First-principles data

According to HSE, BaSrInGaAl2 in Imm2 has a density of electronic states g(E) within roughly 0.4 eV on either side of the Fermi level of 0.237 states/eV per atom and an enthalpy of mixing ΔH_mix from the P4mm end members BaSrGa₂Al₂ and BaSrIn₂Al₂ of 6.032 meV/atom.
According to r²SCAN, YGa₂ in P6/mmm, no. 191 has a density of electronic states g(E) within roughly 0.4 eV on either side of the Fermi level of 0.361 states/eV per atom and a max. Γ phonon freq. (computed cell) of 278.9 cm-1.
According to GGA-PBEsol, Hf₂Ti₄CN₃ in C2, no. 5 has a density of electronic states g(E) within roughly 0.4 eV on either side of the Fermi level of 0.381 states/eV per atom, a VRH shear modulus G of 143.3 GPa, a VRH Young's modulus of 348.8 GPa, a max. Γ phonon freq. (computed cell) of 673.4 cm-1, an enthalpy of mixing ΔH_mix from the Immm end members HfTi₂N₂ and HfTi₂C₂ of -19.68 meV/atom and a polycrystalline Poisson's ratio ν (Hill average) of 0.217.
According to GGA-PBEsol, Sc8CuRuRh2 in I4/mmm has a density of electronic states g(E) within roughly 0.4 eV on either side of the Fermi level of 1.189 states/eV per atom, a VRH shear modulus G of 25.59 GPa, a VRH Young's modulus of 69.05 GPa, an elastic stiffness constant C11 of 132.9 GPa, an elastic stiffness constant C12 of 60.78 GPa and an elastic stiffness constant C13 of 71.09 GPa.
According to HSE, NiGe₂ (nickel digermanide) in Pnnm, no. 58 has a density of electronic states g(E) within roughly 0.4 eV on either side of the Fermi level of 0.273 states/eV per atom, a VRH shear modulus G of 61.93 GPa, a VRH Young's modulus of 159.0 GPa, a max. Γ phonon freq. (computed cell) of 277.1 cm-1, a polycrystalline Poisson's ratio ν (Hill average) of 0.283 and a v_L (polycrystal) of 5.253 km s⁻¹.
At the GGA-PBEsol level, Hf6Mo3Tl2In in Cmmm shows a density of electronic states g(E) within roughly 0.4 eV on either side of the Fermi level of 0.576 states/eV per atom, a VRH shear modulus G of 54.34 GPa, a VRH Young's modulus of 143.5 GPa, a max. Γ phonon freq. (computed cell) of 208.0 cm-1, an enthalpy of mixing ΔH_mix from the P4/mmm end members Hf₂MoIn and Hf₂MoTl of 0.991 meV/atom and a polycrystalline Poisson's ratio ν (Hill average) of 0.321.
At the MS-PBEl level, Ga (gallium) in R3̄m, no. 166 shows a density of electronic states g(E) within roughly 0.4 eV on either side of the Fermi level of 0.281 states/eV per atom.
At the HISS level, HfTa2Zr3N6 in P-6m2 shows a density of electronic states g(E) within roughly 0.4 eV on either side of the Fermi level of 0.276 states/eV per atom.